{"formula": "Zn2HgBeS4", "sg": "R3m", "xc": "MACE-MPA-0 (machine-learned potential)", "remark": "without LO-TO splitting", "highest zone-center phonon frequency [cm⁻¹]": 518}
{"formula": "IrZr3Hf3Sb2", "sg": "P31m", "xc": "MS-PBEl", "density of states within about 0.4 eV of the Fermi level [states/eV per atom]": 0.738}
{"formula": "ordered Zn0.5Mg0.5S0.75Se0.25", "sg": "Pmm2", "xc": "LDA", "formation energy [eV per atom]": -1.09}
{"formula": "WBaN3(010) surface", "sg": "C2/m", "case": "7.7 Å slab", "xc": "vdW-DF-cx", "remark": "doubtful: it includes the strain energy of another functional's geometry", "surface energy [J/m²]": 0.91}
{"formula": "In4GaAl2N7", "sg": "Cm", "case": "neutral Ga-on-In antisite (site 3 of 4), 28-atom cell", "xc": "HSE", "mean outward shift of the defect site's first shell of neighbours [Å]": -0.149, "largest shift of a host atom [Å]": 0.163}
{"formula": "InNi4Pd", "sg": "F-43m", "xc": "r²SCAN", "lattice constant a [Å]": 6.715}
{"formula": "RhTlAgF6", "sg": "P312", "case": "neutral interstitial copper, 27 atoms per supercell", "xc": "HSE", "density of states within about 0.4 eV of the Fermi level [states/eV per atom]": 0.187, "spin polarisation near the Fermi level [%]": -63.14, "net spin moment of the cell [μB]": 2, "largest spin moment on one atom [μB]": 0.828}
{"formula": "Ag2SiS3(100) surface", "sg": "Cmc21", "case": "17.1 Å slab", "xc": "r²SCAN", "surface energy [J/m²]": 0.16}
{"formula": "YAlO3 (yttrium orthoaluminate)", "sg": "Pnma", "xc": "r²SCAN", "lattice constant a [Å]": 5.326, "lattice constant b [Å]": 7.378, "lattice constant c [Å]": 5.180, "lab value": "a = 3.68 Å (perovskite, cubic or pseudocubic cell, on the paper's own axes)"}
{"formula": "Cu6Zn2Au3", "sg": "C2/m", "xc": "PET-OMat-S (machine-learned potential)", "bulk modulus [GPa]": 129}
{"formula": "ZnFeZr6", "sg": "C2/m", "case": "neutral zinc antisite on the zirconium site (13-fold site), 32 atoms per supercell", "xc": "r²SCAN", "mean outward shift of the defect site's first shell of neighbours [Å]": -0.052, "largest shift of a host atom [Å]": 0.210}
{"formula": "ordered Mg0.4Zn0.6S(100) surface", "sg": "Imm2", "case": "5.8 Å slab", "xc": "GGA-PBEsol", "calculated smallest direct gap [eV]": 2.741}
{"formula": "ordered TiNiGe0.75Si1.25", "sg": "Pm", "case": "cobalt atom occupying a nickel lattice site (site 1 of 4), sublattice concentration 1/8", "xc": "vdW-DF2", "density of states within about 0.4 eV of the Fermi level [states/eV per atom]": 0.677}
{"formula": "ordered Ba0.5Sr0.5Mg2", "sg": "F-43m", "case": "neutral vacancy on the strontium sublattice, pure-element reservoirs, 24-atom supercell", "xc": "rMS-RPBEl", "remark": "doubtful: it includes the strain energy of another functional's geometry", "formation energy [eV]": 1.55}
{"formula": "BaCoO3", "sg": "Cmcm", "case": "(010) surface, 9.6 Å film", "xc": "r²SCAN", "net magnetic moment [μB per atom]": 0.60}
{"formula": "BaSr2CrF8", "sg": "P-1", "xc": "MACE-MPA-0 (machine-learned potential)", "shear modulus (Hill average) [GPa]": 19.40, "Young's modulus (Hill average) [GPa]": 46.96, "Poisson's ratio (Hill average)": 0.210, "longitudinal speed of sound in a polycrystal [km/s]": 3.606, "transverse speed of sound in a polycrystal [km/s]": 2.185, "elastic Debye temperature [K]": 276.4}
{"formula": "Pd2NiTe6", "sg": "P-31m", "case": "neutral Pd vacancy, 27-atom cell", "xc": "r²SCAN+SOC", "density of states within about 0.4 eV of the Fermi level [states/eV per atom]": 0.511}
{"formula": "bcc vanadium", "case": "titanium at a substitutional site, dopant: Ti, 12.5%", "xc": "r²SCAN+D3(BJ)", "density of states within about 0.4 eV of the Fermi level [states/eV per atom]": 1.635}
{"formula": "Al4AgYGe2(10-10) surface", "sg": "R-3m", "case": "6.1 Å slab", "xc": "r²SCAN", "calculated band gap [eV]": 0.00}
{"formula": "AlBAs2", "sg": "P1", "case": "neutral vacancy on the arsenic sublattice (site 1 of 6), pure-element reservoirs, 24-atom supercell", "xc": "GGA-PBEsol", "formation energy [eV]": 2.60}
{"formula": "cadmium germanium phosphide chalcopyrite", "case": "silicon atom occupying a phosphorus lattice site, dopant: Si, 25%", "xc": "r²SCAN", "calculated widest gap near the Fermi level [eV]": 0.629, "calculated gap between filled and empty levels [eV]": 0.000, "lab value": "undoped CdGeP2 (I-42d): band gap = 1.8 eV"}
{"formula": "aluminate sodalite Al6Cd4O12S", "case": "neutral aluminum antisite on the cadmium site, pure-element reservoirs, 46-atom supercell", "xc": "HSE", "remark": "doubtful: it includes the strain energy of another functional's geometry", "formation energy [eV]": -1.14}
{"formula": "Ga4SrO7", "sg": "C2/c", "xc": "HSE", "remark": "doubtful: it includes the strain energy of another functional's geometry", "formation energy [eV per atom]": -2.22}
{"formula": "ordered NbW0.5Mo0.5(110) surface", "sg": "Fm-3m", "case": "9.0 Å slab", "xc": "r²SCAN", "surface energy [J/m²]": 2.78}
{"formula": "Zn2Ag5Ca2", "sg": "P4/mmm", "case": "neutral calcium interstitial, pure-element reservoirs, 36-atom supercell", "xc": "HSE", "remark": "doubtful: it includes the strain energy of another functional's geometry", "formation energy [eV]": 1.91}
{"formula": "Ga6ZnMg5(001) surface", "sg": "Immm", "case": "6.3 Å slab", "xc": "LDA", "work function [eV]": 4.05}
{"formula": "NbS2F2", "sg": "P-1", "xc": "rVV10", "volume [Å³ per atom]": 17.0}
{"formula": "Nb2ScSi2(100) surface", "sg": "P4/mbm", "case": "13.7 Å slab", "xc": "HISS", "work function [eV]": 3.83}
{"formula": "AlYCO(11-20) surface", "sg": "R-3m", "case": "3.4 Å slab", "xc": "GGA-PBEsol", "surface energy [J/m²]": 1.55}
{"formula": "Ta2Mo", "sg": "P-3m1", "xc": "EAM (force field)", "shear modulus (Hill average) [GPa]": 79.69, "Young's modulus (Hill average) [GPa]": 212.0, "elastic constant C11 [GPa]": 323.9, "elastic constant C12 [GPa]": 156.6, "elastic constant C13 [GPa]": 144.2, "elastic constant C33 [GPa]": 336.6}
{"formula": "CrNb3", "sg": "C2/m", "xc": "PET-OMat-S (machine-learned potential)", "volume [Å³ per atom]": 16.7}
{"formula": "ordered ZrSe0.25S0.75", "sg": "C2", "xc": "HSE03", "remark": "doubtful: the gap is so narrow that the bands may be crossed or inverted", "calculated band gap [eV]": 0.13}